- bare CoSi2(111), ending in a Si-Co-Si trilayer, F atom (in CF; bonded to C) of reacted CF2 (split into CF (on Co and Si) and F (on Si)), coverage 0.91 per nm²: r2SCAN ΔSCF on r2SCAN+rVV10 geometries (remark: not checked against measurements; other products may be lower) core-level F 1s binding-energy shift (relative to F bonded to C in gaseous CF2, after adding the adsorbate-free surface's work function) -5.51 eV, initial-state part of the F 1s shift (relative to F bonded to C in gaseous CF2, after adding the adsorbate-free surface's work function) -1.51 eV, final-state (screening) part of the F 1s shift (relative to F bonded to C in gaseous CF2, after adding the adsorbate-free surface's work function) -4.00 eV
- gaseous SiBr3I: PBE0-D3(BJ) Si-Br distance 2.20 Å, Si-I distance 2.42 Å
- the reactant complex of the gas-phase reaction MoO2Br2 + HOSiH2OSiH2OH → MoO2(OSiH2OSiH2OH)Br + HBr, singlet; second reactant: a molecular model of a pair of neighbouring silanols; surface modeled: silica: ωB97X-D3(BJ) H-Br distance (bond that the reaction forms) 2.59 Å, H-Br Mayer bond order (bond that the reaction forms) 0.03
- tetragonal Mo1 Si2 [I4/mmm], freestanding 0.68 nm (110) film, 3-atomic-layer slab, ordered F adsorption on the top side at a coverage of 5.6 × 10¹⁴ atoms/cm², conduction along [1-1-1] at 300 K: RPBE on rescaled r2SCAN geometries (remark: not checked against measurements) ballistic conductance per width (Fermi level shifted by -0.2 eV) 7.12 G₀/nm, ballistic conductance per width (Fermi level shifted by -0.1 eV) 6.47 G₀/nm, ballistic conductance per width (Fermi level shifted by +0.1 eV) 3.87 G₀/nm, ballistic conductance per width (Fermi level shifted by +0.2 eV) 4.20 G₀/nm
- monoclinic Ga1 In1 O4 Zn1 [P2/m], Se incorporated on the O sublattice (SeO), cation-ordered structure, O site coordinated by 1 Ga + 3 In, average distance 2.15 Å, total magnetic moment 0 μB for q = +6 and 1 μB for q = +5, metastable configuration for q = +6: DD-r2SCAN (remark: it has rearranged away from the named sites; the same atoms are lower as another defect; a lower electronic state was found; one charge is never the lowest (negative U); an unsure charge correction; from an extrapolated curve; such values missed their lab check) relaxation energy (charge +5, from the geometry of charge +6) 2.50 eV
- monoclinic HfO2, pair made of N incorporated on the O sublattice and Si incorporated on the Hf sublattice (NO–SiHf), charge +3, on the O site with 3 Hf at 2.04 to 2.14 Å, atom: Si with 4 O at 1.71 to 1.80 Å and 1 N at 1.82 Å, part of the defect: PBEsol ΔSCF on r2SCAN geometries (remark: such values missed their lab check; the frozen core may make Si's shifts 10 to 20% too large) core-level Si 2p binding-energy shift (relative to Si on Hf's site at charge 0) 0.64 eV
- regular Si-O bond near the interface of SiO2 on Si0.75Ge0.25(001) strained to Si, 0.8 Å into the amorphous SiO2 from interface 1, total charge 0, reaction: Si-O + H2 → Si-H + H-O: r2SCAN+rVV10 (remark: one path at one site in one model; not checked against measurements) energy of the initial state relative to the neutral site alone and H2 in the gas -0.12 eV, energy of the transition state relative to the neutral site alone and H2 in the gas 2.95 eV, energy of the final state relative to the neutral site alone and H2 in the gas 2.26 eV
- perovskite-phase SrTiO3 with La occupying 1 of the Sr sites and Al occupying 1 of the Ti sites in 4 formula units, configuration: lowest energy found, film orientation: (001), biaxial strain: +3%, space group: P1, axes: pseudocubic with a ≤ b: r2SCAN+rVV10 (remark: this method missed its lab check; for one orientation of the dopants; the cell is polar, so this may be a frozen ferroelectric's response; r2SCAN+rVV10 missed a lab check of how strain shifts anatase's soft mode; omits the quantum motion that keeps real SrTiO3 non-polar) soft-mode frequency along a 121 cm-1, soft-mode frequency along b 47 cm-1, soft-mode frequency along c 138 cm-1, soft-mode share of the ionic permittivity along a 0.11, soft-mode share of the ionic permittivity along b 0.32, soft-mode share of the ionic permittivity along c 0.16
- single Mo-for-Pt substitution 1.0 Å under the terminating Si plane of PtSi(011), b < a < c setting: rev-vdW-DF2 height of Mo above the clean surface's top atoms -0.71 Å, displacement of Mo from the lattice site 0.27 Å, distance from Mo to the nearest Si 2.42 Å, distance from Mo to the nearest Pt 2.93 Å, Bader charge of Mo 0.22 e, largest displacement of a host atom 0.17 Å
- cubic BN, C incorporated on the B sublattice (CB), charge state -1, off-center C, free-carrier scattering neglected, defect concentration 1×10²⁰ cm⁻³: PBEsol (partly with r2SCAN force constants) + T-matrix and Boltzmann transport (remark: the same calculation in r2SCAN missed its lab check on dopants that give free carriers) mean phonon-defect scattering rate from the mass change alone (3 THz) 0.00021 ns⁻¹, mean phonon-defect scattering rate from the mass change alone (4 THz) 0.00070 ns⁻¹, mean phonon-defect scattering rate from the mass change alone (6 THz) 0.0038 ns⁻¹, mean phonon-defect scattering rate from the mass change alone (8 THz) 0.014 ns⁻¹, mean phonon-defect scattering rate from the mass change alone (12 THz) 0.098 ns⁻¹, mean phonon-defect scattering rate from the mass change alone (16 THz) 0.48 ns⁻¹
- amorphous SiO2 with 4.1 OH per 100 Å² of surface, reaction O-H* + Hf(NMe2)4 → O-Hf(NMe2)3* + HNMe2 (Hf(NMe2)4 = tetrakis(dimethylamido)hafnium) at a full inhibitor layer of 1,3-diisopropylimidazol-2-ylidene (bound by IiPr + H* → C9H17N2*; 0.7 per nm²), A = 1.45 nm², P = 10 Pa: transition-state theory on ωB97M-V//r2SCAN+rVV10 (remark: not checked against measurements; from a constrained structure, not a true saddle; one patch of a glass that a learned potential made; the slab has a lower form; with estimated vibrations) Arrhenius activation energy of the reaction from the adsorbed state (250 °C) 0.41 eV, log10 of the rate constant of the reaction from the adsorbed state in s⁻¹ (250 °C) 9.1, log10 of the reverse rate constant in s⁻¹ (250 °C) 1.3, log10 of the reaction probability per collision (250 °C) -0.1
- gas-phase dissociative electron attachment e⁻ + iPrCp → C5H4 (SMILES [C]1C=CC=C1) + iPr⁻, parent molecule: isopropylcyclopentadienyl radical: B2GP-PLYP-D3(BJ)//ωB97X-D3(BJ) (remark: not checked against measurements) thermochemical threshold energy at 0 K 4.66 eV
- hydroxylated ZrO2(-111) in the monoclinic phase, with 4.5 bridging OH/nm², reaction O-H* + HfCpCl3 → O-Hf(C5H5)Cl2* + HCl (HfCpCl3 = trichloro(cyclopentadienyl)hafnium), A = 1.33 nm², P = 10 Pa: transition-state theory on ωB97M-V//r2SCAN+rVV10 (remark: r2SCAN+rVV10 missed its lab check on sticking probabilities; a higher saddle may lie on the way; an unconfirmed saddle; an upper limit; includes a rearrangement of the surface; with estimated vibrations) log10 of the rate constant of the reaction from the adsorbed state in s⁻¹ (250 °C) -3.7
- 4H-SiC(0001), with one H on each top Si atom, after adsorbing 6.1 HF per nm², surface area of 0.98 nm² per cell: r2SCAN+rVV10 (remark: a rebuilt layer, which a real surface needn't reach; on the hexagonally stacked one of this polytype's two terraces; this method missed its lab check on level shifts) shift of the vacuum level from the unmodified surface (against the potential deep in the slab) 0.70 eV
- interstitial C at the asymmetric 22° grain boundary (10 -9 -1 7)/(5 -11 6 7) in hcp Ru, site ranked 31 of 101 from the most stable by a learned potential, 0.84 solute atoms per nm²: DFT-r2SCAN (remark: the solute changed the boundary's structure) shortest C-Ru distance 1.89 Å, Bader charge of the C solute -0.79 e, Voronoi volume of the C solute 10.1 Å³
- electron-attachment-induced CO loss from gas-phase MoH(CO)2 giving MoH(CO)⁻: r2SCAN-D4//ωB97X-D3(BJ) (remark: not checked against measurements; a ground state's spin is unsure) thermochemical threshold energy at 0 K 0.96 eV
- ZrO2:Gd (Pca2₁, 6.25% cation-site substitution, 1.56% of O sites vacant for charge balance), (111) film, +2% biaxial strain, Zr30Gd2O63 SQS cell, homogeneous polarization switching via the tetragonal phase: r2SCAN+rVV10 (remark: not checked against measurements; the tetragonal structure is distorted) switching barrier 15.7 meV per formula unit, energy of the reversed state relative to the start, with the dopants left in place 8.3 meV per formula unit, spontaneous polarization (half the charge switched along c) 41.3 μC/cm², spontaneous polarization (normal to the film) 23.4 μC/cm²
- reaction Mo(NH2)(Cp)* → Mo(Cp)* + NH2* on Mo/N-terminated β-Mo2N(001): RPBE//rev-vdW-DF2 (remark: this method puts whole depositions too far uphill) reaction energy (each species adsorbed separately) 0.14 eV
- OH-bearing a-Al2O3 + 3.6 HF(ads)/nm² in a rearranged geometry, surface area of 1.11 nm² per cell: r2SCAN+rVV10 (remark: a rebuilt layer, which a real surface needn't reach; from a provisional projection; one patch of a glass that a learned potential made) mean H-O ICOHP (added H bonded to 1 O) -9.20 eV, mean H-O bond order ICOBI (added H bonded to 1 O) 0.74
- GaN(10-10), with one OH on each top Ga and one H on each top N, etch step *NH + HCl(g) → Cl (on 1 Ga) + *NH-H (HCl splitting its H-Cl bond), 0.99 nm² cell: r2SCAN+rVV10 highest occupied level of the slab (before the step, relative to vacuum) -6.52 eV, lowest unoccupied level of the slab (before the step, relative to vacuum) -3.64 eV, highest occupied level of the slab (after the step, with any gaseous product gone, relative to vacuum) -6.86 eV, lowest unoccupied level of the slab (after the step, with any gaseous product gone, relative to vacuum) -3.98 eV
- a free-standing (111) film of 5 cation layers cut from monoclinic (P21/c) Hf0.5Zr0.5O2, Hf and Zr in alternate planes, with 2 H2O taken up on each face per 49 Å² cell: one-shot HSE06 on r2SCAN+rVV10 orbitals and geometries (remark: not checked against measurements; sensitive to the arrangement of H; the k-mesh can miss a band edge) ionisation energy (face with the higher vacuum level) 7.58 eV, ionisation energy (face with the lower vacuum level) 7.55 eV, electron affinity (face with the higher vacuum level) 2.01 eV, electron affinity (face with the lower vacuum level) 1.97 eV, computed band gap (counting any surface states) 5.58 eV
- hexafluorobutadiene adsorbed on TiN(111), with a full layer of NH in the places of the next N, associative (non-dissociative) adsorption at 1.08 nm⁻²: vdW-DF2 (remark: not checked against measurements; an idealized termination) adsorption energy (negative if bound) -0.40 eV
- fcc Ag, pair made of a substitutional Ni atom and a monovacancy (NiAg–VAg), most stable configuration on the diffusion path: DFT-PBEsol (remark: a rival form or path lies close; this method missed its lab check) lowest principal value of the elastic dipole (positive if it expands the crystal) -8.7 eV, middle principal value of the elastic dipole (positive if it expands the crystal) -8.6 eV, highest principal value of the elastic dipole (positive if it expands the crystal) -8.6 eV
- cubic Al1 Ru1 [Pm-3m], random substitution of ruthenium by copper, 6.1 defects per 100 lattice sites, i.e. 12% of the Ru sublattice, static lattice, directionally averaged: LDA + Kubo-Greenwood on PBEsol geometries (remark: not checked against measurements) residual resistivity 26.9 μΩ cm, residual resistivity per defect concentration 4.4 μΩ cm per % of sites
- attack of aqueous F⁻, accompanied by NH4⁺, that breaks the Si–Si bond of the Si cluster model SiH2(SiH3)-SiH3, 3 additional explicit water molecules, 1 M preassociated etchant, associative pathway: ωB97M-V/SMD//B3LYP-D4 (remark: this method missed its lab check) gas-phase electronic part of the Gibbs energy barrier at 25 °C 58.7 kJ/mol, continuum solvation part of the Gibbs energy barrier at 25 °C 3.9 kJ/mol, zero-point part of the Gibbs energy barrier at 25 °C -7.3 kJ/mol, thermal enthalpy part of the Gibbs energy barrier at 25 °C -0.6 kJ/mol, entropic (-TΔS) part of the Gibbs energy barrier at 25 °C 53.4 kJ/mol
- an isolated pair of neutral Na and Ta atoms, lowest electronic state found: scalar-relativistic r2SCAN energy of the next electron configuration found above the lowest (0.7 Å apart) 0.82 eV, energy of the next electron configuration found above the lowest (1 Å apart) 0.87 eV, energy of the next electron configuration found above the lowest (1.1 Å apart) 0.08 eV, energy of the next electron configuration found above the lowest (1.2 Å apart) 0.70 eV, energy of the next electron configuration found above the lowest (1.6 Å apart) 0.88 eV, energy of the next electron configuration found above the lowest (1.8 Å apart) 0.45 eV
- dipolar dissociation (DD) channel e⁻ + ReO2(OH) → [OH]⁻ + [ReO2]⁺ + e⁻ (gas phase): r2SCAN-D4//ωB97X-D3(BJ) (remark: not checked against measurements; a ground state's spin is unsure) thermochemical threshold energy at 0 K 12.74 eV
- coincidence interface of NiAl(110) with bcc Ta(110), 2:3 coincidence cell, rotation angle 0°, Ta strained by 0.1% and 0.1%: DFT-PBEsol (remark: the same calculation in r2SCAN missed its lab check; an idealized interface) work of adhesion 3.88 J/m², work of separation (each face keeping its interfacial atoms) 3.88 J/m²
- the gas-phase ion-pair formation e⁻ + TaFCl → TaCl⁺ + F⁻ + e⁻: r2SCAN-D4//ωB97X-D3(BJ) (remark: not checked against measurements; a ground state's spin is unsure) thermochemical threshold energy at 0 K 10.86 eV
- gas-phase ion-pair formation e⁻ + MoCp2(OH)2 → MoCp(OH)2⁺ + Cp⁻ + e⁻: ωB97M-V//ωB97X-D3(BJ) (remark: not checked against measurements; a ground state's spin is unsure) thermochemical threshold energy at 0 K 6.77 eV
- substitutional Ga on the Ni site 0.7 Å below the Ni-terminated δ-Ni2Si(100) surface, shortest axis b, longest axis c, gallium relaxes out of the lattice site: BEEF-vdW on rescaled rev-vdW-DF2 geometries (remark: the same calculation in rev-vdW-DF2 missed its lab check on pure metals; reference state: a host atom moved far off its site) segregation energy (from the like site 3.8 Å deep, negative if this site is favored) -1.38 eV
- gas-phase dissociative ionization e⁻ + Al(NEt2)3 → Al(NEt2)2⁺ + NEt2 + 2 e⁻: PBE0-D3(BJ)//ωB97X-D3(BJ) (remark: not checked against measurements) thermochemical threshold energy at 0 K 9.22 eV